Computed values

Sb$_3$Sc$_5$Zn [P6$_3$/mcm, #193] | DFT-PBEsol | density 5.85 g/cm3 | Fermi-level density of states 1.09 per eV per atom
Ag$_2$C$_2$KNaO$_6$ [Cm, #8] | DFT-PBEsol | heat of formation -1.29 eV atom⁻¹
AlF$_6$LiTl$_2$ [P4/mmm, #123] | hybrid DFT (HSE06) | computed lowest direct bandgap 5.06 eV
CdCo$_2$O$_4$ [Fd$\bar{3}$m, #227] | r2SCAN+U | density 6.71 g/cm3 | decomposition energy (negative if stable) 0 meV atom⁻¹
As$_2$CrO$_7$ [P$\bar{1}$, #2], element: Li | DFT (r2SCAN) | average Li intercalation voltage 4.33 V | specific capacity Q at full Li insertion 42 mAh/g
Br$_6$Cd$_2$Mn [P$\bar{3}$1m, #162] | r2SCAN+rVV10 | heat of formation -1.10 eV atom⁻¹
Br$_2$CN$_2$Sr$_2$ [C2/m, #12] | DFT (r2SCAN) | heat of formation -1.63 eV atom⁻¹
CsPa$_2$RbS$_6$ [P2$_1$/m, #11] | r2SCAN+rVV10 | density 4.85 g/cm3 | decomposition energy (negative if stable) 47 meV atom⁻¹ | cohesive energy E$_c$ 5.16 eV atom⁻¹
GdRu2Si2 [I4/mmm] | DFT (r2SCAN) | elastic shear modulus 87 GPa | elastic modulus 220 GPa
Ca3Mg2N2F4 [Immm], no spin | DFT (r2SCAN) | atomic volume 14.0 A^3/atom
AsGeLi$_2$ [R$\bar{3}$m, #166] | DFT (r2SCAN) | heat of formation -0.53 eV atom⁻¹
BaBeO$_4$Ti [P6$_3$, #173] | hybrid DFT (HSE06) | computed lowest direct bandgap 6.01 eV
Be$_2$Sc [Fd$\bar{3}$m, #227] | DFT-PBE | atomic volume 12.9 A^3/atom
Br$_6$CdRb$_4$ [R$\bar{3}$c, #167] | r2SCAN+rVV10 | computed lowest direct bandgap 3.89 eV
AgCa$_2$Se$_4$Y [I4/mmm, #139] | r2SCAN+rVV10 | heat of formation -1.86 eV atom⁻¹
CuLi$_5$O$_4$ [P$\bar{1}$, #2], NM calculation | DFT (r2SCAN) | atomic volume 8.7 A^3/atom
At$_{17}$Ca$_4$Gd$_3$ [C2/m, #12] | DFT (r2SCAN) (remark: the magnetic order is undecided) | largest site-resolved magnetic moment 7.03 Bohr magnetons | magnetic polarization J 0.07 T
HgTi2N2Cl4 [Pc] | r2SCAN+rVV10 | heat of formation -1.52 eV atom⁻¹
Cu$_2$Hf$_5$Rb$_2$Te$_{10}$ [C2/m, #12], NM calculation | DFT (r2SCAN) | density 6.12 g/cm3 | cohesive energy E$_c$ 4.23 eV atom⁻¹ | Fermi-level density of states 0.296 per eV per atom
Re4Pt5Pb [Cmmm] | DFT-PBE | bulk elastic modulus 217 GPa
MgAgAs-type AuLuSn | r2SCAN+rVV10 | computed band gap 0.06 eV
Sr4MnO5 [P3m1] | r2SCAN+U | largest site-resolved magnetic moment 3.80 Bohr magnetons | magnetic polarization J 0.00 T | energy of the lowest non-ferromagnetic order relative to the ferromagnetic state -85 meV per magnetic atom
AgFRaSe [Cmme, #67] | hybrid DFT (HSE06) | net magnetization 0.00 Bohr magnetons per atom
Au$_2$K$_2$SeTe [P$\bar{6}$2m, #189] | DFT-PBE | atomic volume 32.5 A^3/atom